{"formula": "α-cristobalite SiO2(101) with 4.9 single silanols per nm²", "case": "C atom (in a molecule with no bond to the surface; bonded to 3 H and N; one of 4 alike) of intact adsorbed SiMe2(NMe2)2, coverage 0.61 per nm²", "xc": "r²SCAN ΔSCF on r²SCAN+rVV10 geometries", "remark": "not checked against measurements", "C 1s core-electron binding energy shift (ΔCEBE) from C with 3 H and one N as bonded neighbors in an isolated Me2Si(NMe2)2 molecule [eV]": 0.05, "ΔBE_initial(C 1s) vs. C bonded to 3 H and N in SiMe2(NMe2)2(g) [eV]": 0.65, "final-state contribution to the C 1s binding-energy shift relative to C bonded to 3 H and N in gas-phase SiMe2(NMe2)2 [eV]": -0.60}
{"formula": "clean Ru(0001) surface", "case": "C atom (bonded to 3 H and C; one of 3 alike) of intact adsorbed (2,4-dimethylpentadienyl)(ethylcyclopentadienyl)ruthenium, coverage 0.99 per nm²", "xc": "PBEsol ΔSCF on r²SCAN+rVV10 geometries", "remark": "not checked against measurements; partly dissociated, with a bond stretched by over 18%", "core-level C 1s binding-energy shift (relative to C bonded to 3 H and C in gaseous Ru(EtCp)(dmpd), 1.51 Å from its heavy neighbour, after adding the adsorbate-free surface's work function) [eV]": -0.12}